Computed values

Calculations on PdF2 (Pbca, No. 61) with r²SCAN yield an electron mass (along b) of 3.4 m_e, an electron mass (along a) of 4.5 m_e and an electron mass (along c) of 6.2 m_e.